Calculated properties

Task: estimate the PET-OMat-S (machine-learned potential) result for the (11-20) surface of GaAlN2 in R3m (9.5 Å film).
Answer: surface energy γ 2.0 J m-2

Q: What does PET-OMat-S+D3(BJ) (machine-learned potential) give for a (100)-oriented Ga3As2Sb surface in No. 119 (4.2 Å film)?
A: The surface energy γ is 0.6 J m-2.

Task: estimate the PET-OMat-S (machine-learned potential) result for a (010)-oriented TaNb2N3 surface in No. 38 (8.9 Å film).
Answer: surface energy γ 2.7 J m-2

Q: What does DFT-PBEsol give for a (100)-oriented RuPdNiSi6 surface in No. 107 (3.9 Å film) (remark: doubtful: it includes the strain energy of another functional's geometry)?
A: The surface energy γ is 1.4 J m-2.

Q: What does r2SCAN+rVV10 give for a (11-20)-oriented AlBN2 surface in No. 156 (7.1 Å film) (remark: doubtful: it includes the strain energy of another functional's geometry)?
A: The surface energy γ is 1.4 J m-2.

Task: estimate the DFT (LDA) result for a (10-10)-oriented CsNiCl3-type CsCdBr3 surface (19.8 Å film) (remark: doubtful: it includes the strain energy of another functional's geometry).
Answer: surface energy γ 0.1 J m-2

Q: What does PET-OMAD-S (machine-learned potential) give for the (100) surface of Pt2GeSi in Pmn21 (7.2 Å film)?
A: The surface energy γ is 1.5 J m-2.

Task: estimate the PW91 result for a (10-11)-oriented Li2HfN2 surface in No. 164 (7.5 Å film).
Answer: surface energy γ 2.0 J m-2

Q: What does DFT-PBEsol give for a (11-20)-oriented ordered Mg0.5Cd0.25Zn0.25S surface in No. 166 (9.2 Å film)?
A: The surface energy γ is 0.8 J m-2.

Q: What does SevenNet-l3i5 (machine-learned potential) give for a (001)-oriented AuBe surface in No. 198 (4.7 Å film)?
A: The surface energy γ is 0.9 J m-2.

Q: What does DFT-PBEsol give for the (110) surface of CoNiSi4 in I41/amd (3.8 Å film)?
A: The surface energy γ is 1.7 J m-2.

Q: What does MACE-MPA-0 (machine-learned potential) give for a (0001)-oriented LiZn3 surface in No. 194 (4.3 Å film)?
A: The surface energy γ is 0.7 J m-2.